We ran PBEsol on Ru₂Si₃ (ruthenium sesquisilicide) (space group I4/mmm) (remark: without LO-TO splitting) and found that its maximum zone-center phonon frequency (no LO-TO splitting) is 384 cm-1.
We ran PBEsol on Mo₂Sn₃Si (space group Fmm2) (remark: without LO-TO splitting) and found that its maximum zone-center phonon frequency (no LO-TO splitting) is 257 cm-1.
When AlB₄N₃P₂ (space group R3m) (-3% biaxial strain in the (0001) plane) is calculated with PBEsol (remark: without LO-TO splitting), the maximum zone-center phonon frequency (no LO-TO splitting) is 1070 cm-1.
When Nb₄Mo (space group I4/m) is calculated with PBEsol (remark: without LO-TO splitting), the maximum zone-center phonon frequency (no LO-TO splitting) is 226 cm-1.
When LaAgCdSb₂ (space group P3m1) is calculated with PBEsol (remark: without LO-TO splitting), the maximum zone-center phonon frequency (no LO-TO splitting) is 149 cm-1.
When Hg₂Cd₃S₃Te₂ (space group R3m) is calculated with PET-OMat-S (machine-learned potential) (remark: without LO-TO splitting), the maximum zone-center phonon frequency (no LO-TO splitting) is 269 cm-1.
When LiZnSH (space group R-3m) is calculated with PBEsol (remark: without LO-TO splitting), the maximum zone-center phonon frequency (no LO-TO splitting) is 1646 cm-1.
We ran PBEsol on Rb₂SF₄Cl₂ (space group I4/m) (remark: without LO-TO splitting) and found that its maximum zone-center phonon frequency (no LO-TO splitting) is 490 cm-1.
When Rb₂Zn₂PAs (space group P-6m2) is calculated with PBEsol (remark: without LO-TO splitting), the maximum zone-center phonon frequency (no LO-TO splitting) is 286 cm-1.
We ran PET-OMat-S (machine-learned potential) on Nb2RuCu (space group P4/mmm) (remark: without LO-TO splitting) and found that its maximum zone-center phonon frequency (no LO-TO splitting) is 258 cm-1.
When Cr₂Mn₃Al (space group P4/mmm) (+1.5% biaxial strain in the (001) plane) is calculated with PBEsol (remark: without LO-TO splitting), the maximum zone-center phonon frequency (no LO-TO splitting) is 379 cm-1.
When GaAsS₄ (space group I-4) is calculated with PBEsol (remark: without LO-TO splitting), the maximum zone-center phonon frequency (no LO-TO splitting) is 402 cm-1.